Calculated properties

BiSbSe3 in R3m, sheet, 2 layers by DFT-LDA → E_vac − E_VBM 5.41 eV
CoCuSn₂ in P-3m1, (11-20) slab, thickness t = 4.0 Å by DFT (PBEsol) (remark: doubtful) → density of electronic states g(E) within roughly 0.2 eV on either side of the Fermi level 0.978 states/eV per atom
AsGa, film, in (110) orientation,, ~10 Å thick, outermost As replaced by P by DFT (PBE) → E_vac − E_VBM 5.10 eV
CoFe₂Pd in P4/mmm, (110) slab, thickness t = 5.7 Å by DFT (PBEsol) → electron work function 4.87 eV